1. SiGeCO6 (#3): MACE-MPA-0+D3(BJ) (machine-learned potential) volume 12 A^3/atom